* Ca₂Al₂SiO₇ in P-42₁m: DFT (r2SCAN) mean Bader charge (Ca) 1.64 e, mean Bader charge (Al) 2.55 e, mean Bader charge (Si) 3.32 e, mean Bader charge (O) -1.67 e
* BaSr₂F₈ in Cm: DFT (r2SCAN) mean Bader charge (Ba) 1.75 e, mean Bader charge (Sr) 1.72 e, mean Bader charge (F) -0.65 e
* BaCa₃Al₈ in R3m: DFT (r2SCAN) mean Bader charge (Ba) 0.89 e, mean Bader charge (Ca) 1.28 e, mean Bader charge (Al) -0.59 e
* Ca₈PdPt₂ in Cm: DFT (r2SCAN) mean Bader charge (Ca) 1.12 e, mean Bader charge (Pd) -2.61 e, mean Bader charge (Pt) -3.17 e
* Fr₂GeOS₂ in C2/m: r2SCAN+rVV10 mean Bader charge (Fr) 0.83 e, mean Bader charge (Ge) 1.83 e, mean Bader charge (O) -1.30 e, mean Bader charge (S) -1.09 e
* Mg₃Rh₂Pt in P4/mmm: DFT (r2SCAN) mean Bader charge (Mg) 1.60 e, mean Bader charge (Rh) -1.58 e, mean Bader charge (Pt) -1.63 e
* Cr₄Al₁₃Ge₄ in F-43m: DFT (r2SCAN) mean Bader charge (Cr) -1.49 e, mean Bader charge (Al) 0.92 e, mean Bader charge (Ge) -1.50 e
* Co₃Ge₂ in Cmcm: DFT (r2SCAN) mean Bader charge (Co) -0.01 e, mean Bader charge (Ge) 0.01 e
* Tl₃TiSb₃S₈ in R-3m: r2SCAN+rVV10 mean Bader charge (Tl) 0.63 e, mean Bader charge (Ti) 1.84 e, mean Bader charge (Sb) 1.32 e, mean Bader charge (S) -0.96 e
* Sr6BiSb2As in P21/c: r2SCAN+rVV10 mean Bader charge (Sr) 1.39 e, mean Bader charge (Bi) -2.04 e, mean Bader charge (Sb) -2.10 e, mean Bader charge (As) -2.11 e
* LiBaYO₃ in Cmcm: DFT (r2SCAN) mean Bader charge (Li) 0.86 e, mean Bader charge (Ba) 1.54 e, mean Bader charge (Y) 2.15 e, mean Bader charge (O) -1.52 e
* CoTa₂O₆ in P321: r2SCAN+U mean Bader charge (Co) 1.44 e, mean Bader charge (Ta) 3.05 e, mean Bader charge (O) -1.26 e
* YMg2As2 in P-3m1: DFT (r2SCAN) mean Bader charge (Y) 1.67 e, mean Bader charge (Mg) 1.59 e, mean Bader charge (As) -2.43 e
* RbNa₂Tl₃Cl₆ in C2/m: r2SCAN+rVV10 mean Bader charge (Rb) 0.84 e, mean Bader charge (Na) 0.89 e, mean Bader charge (Tl) 0.71 e, mean Bader charge (Cl) -0.79 e
* Y2Mn5B4 in Fmmm: DFT (r2SCAN) mean Bader charge (Y) 1.66 e, mean Bader charge (Mn) 0.26 e, mean Bader charge (B) -1.15 e
* Ag₂Sc₂PuS₆ in C2/m: DFT (r2SCAN) mean Bader charge (Ag) 0.48 e, mean Bader charge (Sc) 1.88 e, mean Bader charge (Pu) 1.92 e, mean Bader charge (S) -1.11 e